1. (V_O + H) near the interface of β-Ga₂O₃(2̄01) with overlying amorphous Al₂O₃, 3.1 Å deep in a-Al₂O₃, measured from interface 1: HISS (remark: one site in one model; a lower structure may be missing; the passivant doesn't stay bonded at the defect; includes a wider rearrangement of the stack; its depth differs with its charge; not checked against measurements) passivation reaction energy (negative if exothermic) exchanging atoms with H2 molecules (Fermi level at mid-gap of β-Ga2O3) -1.03 eV
2. regular Si–Si bond with 2 extra H near the interface of SiO₂ on Si₀.₇₅Ge₀.₂₅(001) strained to the silicon lattice, within Si₀.₇₅Ge₀.₂₅, 1.6 Å from interface no. 1: HSE (remark: one site in one model; includes a wider rearrangement of the stack; its depth differs with its charge; not checked against measurements) passivation reaction energy (negative if exothermic) exchanging atoms with H2 molecules (Fermi level at mid-gap of Si0.75Ge0.25) 0.24 eV
3. H-decorated O vacancy near the interface of amorphous HfO₂ on amorphous InGaZnO₄, 6.3 Å deep in a-InGaZnO₄, measured from interface 1: HSE (remark: one site in one model; a nearby site is lower; a lower state of another sort isn't counted; a lower structure may be missing; the passivant doesn't stay bonded at the defect; includes a wider rearrangement of the stack; its depth differs with its charge; not checked against measurements) passivation reaction energy (negative if exothermic) exchanging atoms with H2 molecules (Fermi level at mid-gap of amorphous InGaZnO4) -1.85 eV
4. an O vacancy with added H near the interface of HfO2 on Ge(001), 0.4 Å into the amorphous HfO2 from interface 1, the upper (001) face of Ge against HfO2: HSE (remark: one site in one model; the passivant doesn't stay bonded at the defect; includes a wider rearrangement of the stack; not checked against measurements) passivation reaction energy (negative if exothermic) exchanging atoms with H2 molecules (Fermi level at mid-gap of Ge) -1.08 eV
5. substitutional P on the Si site with added H near the HfO₂/Si(001) interface, 0.4 Å below the upper HfO₂/Si(001) interface (interface 1), in the Si: r²SCAN (remark: one site in one model; includes a wider rearrangement of the stack; not checked against measurements) passivation reaction energy (negative if exothermic) exchanging atoms with H2 molecules (Fermi level at mid-gap of Si) 0.11 eV